| Compound | Space group | System | Theory | Calculated lowest direct bandgap [eV] |
|---|---|---|---|---|
| LaScTa2O8 | Cm | uniaxially strained by +2% along [100] | BLYP | 3.806 |
| TaSbO5 | I4mm | at 20 GPa | PBE0 | 3.696 |
| Zn2Ga3AlO8 | R-3m | - | PBE0@PBE | 5.510 |
| HgZnSeTe | R3m | under biaxial strain of -3% in the (10-10) plane | DFT-HSE06 | 0.517 |